r²SCAN+rVV10 gives D022 Ga$_3$Nb a net magnetization of 0.00 Bohr magnetons per atom.
r²SCAN gives orthorhombic NiLuEr in Pnma, #62 a bulk modulus B$_0$ of 69 GPa.
r²SCAN gives triclinic Pt$_{16}$Ni$_{16}$Ge$_6$Si$_{24}$BAs(001) in P1, #1 (ISPIN = 1) a γ$_{surf}$ of 0.93 J m⁻².
HSE06 without dispersion (on r²SCAN+D4's structures) predicts that monoclinic LiBiO$_4$H$_2$ in C2/m, #12 (scheme: MBD-FI, parts: layers) has a HSE06 exfoliation energy without dispersion correction of 28.9 meV/Å².